Calculated properties

Formula, Space group, System, Method, Calculated smallest direct gap [eV]
CdZn3Se3Te, P3m1, constrained to the MgZn3Se3Te lattice, mBJ, 1.775